First-principles data

Bi₄Nb in P4/mcc / r2SCAN+rVV10 / theoretical density: 10.33 g/cc / cohesive energy: 3.40 eV atom⁻¹ / total density of states (TDOS) at E_F: 0.446 per eV per atom
SnY₂BaSe₆ in Ima2 / r2SCAN meta-GGA / theoretical density: 5.49 g/cc / ΔE vs. competing phases: 24 meV per atom / cohesive energy: 4.59 eV atom⁻¹
Bi₃Ga₄As in P-43m / r2SCAN+rVV10 / theoretical density: 7.00 g/cc / ΔE vs. competing phases: 47 meV per atom / cohesive energy: 2.92 eV atom⁻¹ / total density of states (TDOS) at E_F: 0.03 per eV per atom
VFe₄Se₅ in C222₁ / r2SCAN+rVV10 / theoretical density: 6.28 g/cc / ΔE vs. competing phases: 105 meV per atom / cohesive energy: 4.24 eV atom⁻¹
TiCo₃S₅ in C2/m / r2SCAN+rVV10 / theoretical density: 4.71 g/cc / ΔE vs. competing phases: 32 meV per atom / cohesive energy: 4.75 eV atom⁻¹ / total density of states (TDOS) at E_F: 0.28 per eV per atom
Zn₆MoNb₂ in R-3m / r2SCAN meta-GGA / theoretical density: 8.66 g/cc / ΔE vs. competing phases: -2 meV per atom / cohesive energy: 3.22 eV atom⁻¹ / total density of states (TDOS) at E_F: 0.37 per eV per atom
Fe₅ZrGe in Pmn2₁ / r2SCAN meta-GGA / theoretical density: 7.48 g/cc / ΔE vs. competing phases: 184 meV per atom / cohesive energy: 4.78 eV atom⁻¹ / total density of states (TDOS) at E_F: 0.64 per eV per atom
IrCu₂O₅ in P1 / r2SCAN meta-GGA / theoretical density: 8.08 g/cc / ΔE vs. competing phases: 35 meV per atom / cohesive energy: 4.37 eV atom⁻¹ / total density of states (TDOS) at E_F: 0.34 per eV per atom
VFe₂O₅ in C2/c / r2SCAN+U / theoretical density: 4.90 g/cc / ΔE vs. competing phases: 30 meV per atom
Ga₅CaSi₃ in P2₁/m / r2SCAN meta-GGA / theoretical density: 4.27 g/cc / ΔE vs. competing phases: 36 meV per atom / cohesive energy: 3.56 eV atom⁻¹ / total density of states (TDOS) at E_F: 0.06 per eV per atom
SnFeSe₃ in P2₁/m / r2SCAN+rVV10 / theoretical density: 5.62 g/cc / ΔE vs. competing phases: 58 meV per atom / cohesive energy: 3.67 eV atom⁻¹ / total density of states (TDOS) at E_F: 0.44 per eV per atom
ZrRuF8 in P-1 / r2SCAN+rVV10 / theoretical density: 4.36 g/cc / ΔE vs. competing phases: 37 meV per atom / cohesive energy: 4.96 eV atom⁻¹
AlIBr₂ in P3₁12 / r2SCAN meta-GGA / theoretical density: 4.48 g/cc / ΔE vs. competing phases: 170 meV per atom / cohesive energy: 2.80 eV atom⁻¹
TaGe₉ in P-31m / r2SCAN meta-GGA / theoretical density: 6.99 g/cc / ΔE vs. competing phases: 326 meV per atom / cohesive energy: 4.03 eV atom⁻¹ / total density of states (TDOS) at E_F: 0.47 per eV per atom
Gd₄O₅ in P-3m1 / r2SCAN meta-GGA / theoretical density: 8.24 g/cc / ΔE vs. competing phases: 35 meV per atom / cohesive energy: 6.78 eV atom⁻¹ / total density of states (TDOS) at E_F: 0.04 per eV per atom
Ga₂Ti₂N in C2/m / r2SCAN meta-GGA / theoretical density: 6.07 g/cc / ΔE vs. competing phases: 144 meV per atom / cohesive energy: 4.91 eV atom⁻¹ / total density of states (TDOS) at E_F: 0.61 per eV per atom